[PET-OMat-S (machine-learned potential)] zinc-blende germanium carbide, neutral C interstitial (C_i), 54-atom supercell, C-rich conditions: formation energy = 5.22 eV
[DFT (PBEsol)] FeI2, Ga substituting for Fe in a sheet, under +0.5% of biaxial strain in its plane, 25% Ga (remark: not the ground state): spin polarisation near the Fermi level = -80.01 %, net spin moment of the cell = 11.51 μB, largest spin moment on one atom = 3.227 μB